First-principles data

| compound | system | functional | remark | ⁷¹Ga quadrupolar coupling constant C_Q [MHz] | EFG asymmetry parameter η |
|---|---|---|---|---|---|
| low-density a-InGaZnO$_4$ (ρ = 4.75 g/cm³) | Ga atom (bonded to 4 O; to 5 O without the defect; 2.18 Å from the defect) at an O vacancy holding one H (charge +1; as H on metal; the missing O was bonded to 1 In, 1 Ga and 2 Zn; nearest metals Zn at 1.7 Å, Zn at 1.9 Å, Ga at 2.2 Å, In at 2.5 Å and Zn at 3.1 Å) | r2SCAN | such values missed their lab check; a learned potential made the glass | 32.1 | 0.04 |